DFT results

According to r²SCAN, ZrNiAuAl (space group P63mc) has a volume of 16.4 Å³/atom.
According to r²SCAN, Mn5Si (space group Cmmm) has a resistivity times mean free path along worst axis of 23.5 ×10⁻¹⁶ Ω m² and a spin polarisation of current of -6 %.
According to HSE, ordered Ba0.5Ca2.5As2 (space group C2/m) has a calculated band gap of 1.31 eV.
According to r²SCAN, Sr2PtGa7 (space group P-4m2) has an absorption of a small sphere in water (400 to 700 nm) of 14 μm²/μm³ and an absorption of a small sphere in water (700 to 1350 nm) of 6.3 μm²/μm³.
At the r²SCAN level, ScNi4Ge2 (space group P42/mnm) shows a resistivity times mean free path along worst axis of 15.7 ×10⁻¹⁶ Ω m².
At the r²SCAN level, TaRuIrPt (space group Pmmm) shows an electrons per atom (filled shells, Pt 5d) of 8.7 and a band centre from the Fermi level (filled shells, Pt 5d) of -4.52 eV.
At the r²SCAN level, Sc2Ir2Zn (space group Immm) shows a volume of 17.5 Å³/atom.
As measured, Gd2W3O12 (C2/c) has a density of 7470 kg/m³, or 7.47 g/cm³. According to r²SCAN, monoclinic Gd2W3O12 has a shear modulus of 37.2 GPa, a Young's modulus of 95.9 GPa, a Poisson ratio of 0.29, a density of 7.44 g/cm³, a hydrostatic bulk modulus of 75.4 GPa and a universal anisotropy index of 0.51.